First-principles data

Kwant, on bands from HSE06 with spin-orbit coupling run on Se₃Sr in No. 7 finished: peak forward tunneling current density = 1.74 log₁₀ of A/cm², zero-bias specific tunnel resistance = -3.6 log₁₀ of Ω cm², tunnelling current density under 0.3 V reverse bias = 4.9 log₁₀ of A/cm²
G₀W₀@r2SCAN run on Li₆MgSn₂ in No. 58 finished: inelastic lifetime τ of 2 eV electrons in the G0W0 approximation = 9.5 fs, electron inelastic mean free path λ at 2 eV in the G0W0 approximation = 5.1 nm, electron inelastic mean free path λ at 5 eV in the G0W0 approximation = 1.3 nm, τh at 2 eV (G₀W₀) = 5.8 fs, G0W0 hole inelastic mean free path at 2 eV = 3.0 nm
Boltzmann equation in r2SCAN+rVV10 run on CsSe₃Te in No. 14 finished: coherence fraction κC/(κP + κC) at 300 K from r2SCAN BTE calculations = 22.41 %, max/min LTC anisotropy at 300 K (DFT-r2SCAN + BTE) = 1.55, minimum principal component of κph(300 K) from the BTE at the r²SCAN level = 0.42 W/mK, mean phonon Γ/ω at 300 K (r2SCAN BTE) = 3.85 %, orientation-averaged phonon thermal conductivity at 300 K from r²SCAN Boltzmann transport calculations = 0.54 W/mK
r2SCAN+U run on As₂CaNiO₇ in No. 14, (122̄) surface finished: surface formation energy = 0.77 J/m2
r2SCAN meta-GGA run on SbTe₂ in No. 164 finished: signed spin polarisation of the current (majority +, minority −) = 0.00 %, smallest principal plasma frequency = 6.95 eV, max. eigenvalue of the ωp tensor = 8.13 eV, bulk resistivity times mean free path, ρ0λ = 10.2 10⁻¹⁶ Ω m², minimum ρλ over the transport axes = 8.7 10⁻¹⁶ Ω m², resistivity scaling figure of merit ρ0 × λ (worst axis) = 11.1 10⁻¹⁶ Ω m²
r2SCAN, for the best-conducting or the mean polarisation run on BSc₄Se₃ in No. 65 (remark: above a zero of ε1 at 0.88 eV that is too damped to count) finished: first plasmon energy Ep (best-conducting or mean polarisation) = 18.14 eV
PBEsol, with HSE06's band energies run on O₃SeZn₄ in No. 121 finished: μ(m*_DOS/m0)^(3/2) for electrons = 51 cm2/V·s, electron mobility μe in the [001] direction = 670 cm2/V·s
r2SCAN+rVV10 run on CuHg2AlTe4 in I-42m finished: ΔEf = -0.27 eV/atom